First-principles data

| formula | system | functional | remark | distance between cation planes 7 and 8, counting from the positively polarised side [angstrom] |
|---|---|---|---|---|
| slab model of the orthorhombic Pca21 Hf0.5Zr0.5O2 (011) surface (free-standing, 8 cation layers) | polar axis c, Hf and Zr in alternate planes, 1×2 cell, with 3 × (OH⁻ added on the positive face and H⁺ added on the negative face) per 75 Å² cell | r2SCAN+rVV10 | not checked against measurements; it may have no barrier to the lower form; only metastable | 1.675 |
| slab model of the orthorhombic Pca21 ZrO2 (011) surface (free-standing, 8 cation layers) | polar axis c, with 3 H2O taken up on each face per 38 Å² cell | r2SCAN+rVV10 | not checked against measurements | 1.821 |
| slab model of the orthorhombic Pca21 HfO2 (101) surface (free-standing, 8 cation layers) | polar axis c, with 4 H2O taken up on each face and 1 × (H⁺ taken off on the positive face and H⁺ added on the negative face) per 36 Å² cell | r2SCAN+rVV10 | not checked against measurements | 1.782 |